Computed values

bare Cu(111), reaction Si2Cl6 → Si2Cl5* + Cl* at a full inhibitor layer of aniline (bound by aniline → C6H6N* + ½ H2; 5.4 per nm²), 1.48 nm² cell, gas at 10 Pa | transition-state theory on rev-vdW-DF2//r2SCAN+rVV10 (remark: not checked against measurements; a surface atom is drawn up, over an unknown barrier; from a constrained structure, not a true saddle; its electronic state is in doubt; with estimated vibrations) | log10 of the first-order rate constant for reaction of the adsorbed species, in s⁻¹, at 400 °C: -16.3
clean (100) surface of TiN, reaction Mo(CO)6 → Mo(CO)5* + CO* at a full inhibitor layer of benzotriazole (bound by benzotriazole → C6H4N3* + ½ H2; 5.0 per nm²), 1.78 nm² surface unit cell, gas-phase pressure of 10 Pa | transition-state theory on rev-vdW-DF2//r2SCAN+rVV10 (remark: not checked against measurements; from a constrained structure, not a true saddle; with estimated vibrations) | log10 of the first-order rate constant for reaction of the adsorbed species, in s⁻¹, at 250 °C: -64.4
amorphous HfO2 with 6.7 OH per nm², reaction O-[C4H12NSi]* + Hf(OiPr)4 → O-Hf(OiPr)3* + [C4H12NSi]OiPr (Hf(OiPr)4 = tetraisopropoxohafnium) at a full inhibitor layer of bis(dimethylamino)dimethylsilane (bound by SiMe2(NMe2)2 + H* → SiC4H12N* + C2H7N; 1.7 per nm²), less one molecule per cell,, 1.19 nm² cell, gas at 10 Pa | transition-state theory on rev-vdW-DF2//r2SCAN+rVV10 (remark: not checked against measurements; crowded by its periodic images; one patch of a glass that a learned potential made; with estimated vibrations) | log10 of the first-order rate constant for reaction of the adsorbed species, in s⁻¹, at 250 °C: -1.5
bare W(110), reaction SiMe2(tBu)(NMe2) → SiMe2(tBu)* + NMe2* (SiMe2(tBu)(NMe2) = (tert-butyl)(dimethylamino)dimethylsilane), 1.13 nm² cell, gas at 10 Pa | transition-state theory on rev-vdW-DF2//r2SCAN+rVV10 (remark: this method missed its lab check on sticking probabilities; with estimated vibrations) | log10 of the first-order rate constant for reaction of the adsorbed species, in s⁻¹, at 250 °C: 4.9
clean (0001) surface of ruthenium, reaction [C8H18O3P]H* + HfCp(NMe2)3 → [C8H18O3P]Hf(C5H5)(NMe2)2* + HNMe2 (HfCp(NMe2)3 = (cyclopentadienyl)tris(dimethylamido)hafnium) at a full inhibitor layer of octylphosphonic acid (bound by OctPO3H2 → PC8H18O3* + ½ H2; 5.7 per nm²), 1.57 nm² surface unit cell, gas-phase pressure of 10 Pa | transition-state theory on optB88-vdW//r2SCAN+rVV10 (remark: not checked against measurements; a lower path may exist; a structure isn't fully relaxed; an inhibitor lifts off the surface, over an unknown barrier; from a constrained structure, not a true saddle; with estimated vibrations) | log10 of the first-order rate constant for reaction of the adsorbed species, in s⁻¹, at 250 °C: -102.5
OH-terminated amorphous SiO2 (4.1 OH nm⁻²), reaction O-[C3H9Si]* + Y(MeCp)3 → O-Y(MeCp)2* + [C3H9Si]MeCp (Y(MeCp)3 = tris(methylcyclopentadienyl)yttrium) at a full inhibitor layer of (dimethylamino)trimethylsilane (bound by SiMe3(NMe2) + H* → SiC3H9* + C2H7N; 2.8 per nm²), 1.45 nm² surface unit cell, gas-phase pressure of 10 Pa | transition-state theory on optB88-vdW//r2SCAN+rVV10 (remark: not checked against measurements; a higher saddle may lie on the way; one patch of a glass that a learned potential made; the slab has a lower form; with estimated vibrations) | log10 of the first-order rate constant for reaction of the adsorbed species, in s⁻¹, at 250 °C: -22.4